- diamond-cubic germanium (Fd-3m), Al_{Ge}-F_{i}, using measured cell parameters, net charge 0: DFT (r2SCAN) Ge Bader charge (one atom, 4.3 Å from the defect center) 0.01 e, Ge Bader charge (mean of 4 atoms, 4.4 Å from defect centre) 0.00 e